Computed values

optB88-vdW//r2SCAN+rVV10 gives the reaction [C4H12NSi]* + Ru(dmbd)(CO)3 → [C4H12NSi]Ru(dmbd)(CO)2* + CO (Ru(dmbd)(CO)3 = tricarbonyl(2,3-dimethylbutadiene)ruthenium) at a full inhibitor layer of bis(dimethylamino)dimethylsilane (bound by SiMe2(NMe2)2 + H* → SiC4H12N* + C2H7N; 2.1 per nm²), less one molecule per cell, on amorphous SiO₂ with 4.1 OH/nm² (surface cell area 1.45 nm²) (remark: not checked against measurements; a higher saddle may lie on the way; an unconfirmed saddle; one patch of a glass that a learned potential made; the reference layer relaxed to a lower form; the slab has a lower form) an apparent activation energy relative to the separated reactants of 1.00 eV and an activation barrier from the adsorbed state of 1.91 eV.
r2SCAN+rVV10 gives the reaction MoO2Br2 → MoO2Br* + Br* at a full inhibitor layer of bis(dimethylamino)dimethylsilane (bound by SiMe2(NMe2)2 → SiC6H17N2* + ½ H2; 2.0 per nm²), less one molecule per cell, on Mo(110) (clean surface) (surface cell area 1.54 nm²) (remark: not checked against measurements; an unconfirmed saddle) an apparent activation energy relative to the separated reactants of -5.54 eV and an activation barrier from the adsorbed state of 0.43 eV.
HSE06-D3(BJ)//r2SCAN+rVV10 gives the reaction [C5H7O2]* + MoOF4 → F* + [C5H7O2]MoOF3 at a full inhibitor layer of acetylacetone (enol) (bound by Hacac + NH2* → C5H7O2* + NH3; 3.4 per nm²), less one molecule per cell, on amorphous Si3N4 with 4.3 NH2 and 4.3 NH per nm² (1.16 nm² cell) (remark: not checked against measurements; an unconfirmed saddle; its edge-sharing tetrahedra may be unusually reactive; one patch of a glass that a learned potential made; the slab has a lower form) an apparent activation energy relative to the separated reactants of 1.32 eV and an activation barrier from the adsorbed state of 2.46 eV.
HSE06-D3(BJ)//r2SCAN+rVV10 gives the reaction O-H* + Hf(MeCp)2Me(OMe) → O-Hf(MeCp)2(OMe)* + CH4 (Hf(MeCp)2Me(OMe) = methoxo(methyl)bis(methylcyclopentadienyl)hafnium) at a full inhibitor layer of butanethiol (bound by BuSH + OH* → C4H9S* + H2O; 3.3 per nm²), less one molecule per cell, on amorphous HfO₂ with 6.7 OH/nm² (surface cell area 1.19 nm²) (remark: not checked against measurements; one patch of a glass that a learned potential made) an apparent activation energy relative to the separated reactants of -0.41 eV, an activation barrier from the adsorbed state of 0.60 eV, a transition-state energy difference between the inhibited and uninhibited surfaces (inhibited − uninhibited, each at its best site) of 0.25 eV, a reaction energy from the separated reactants to the adsorbed products of -2.57 eV and a ΔE, separated reactants → separated products of -2.50 eV.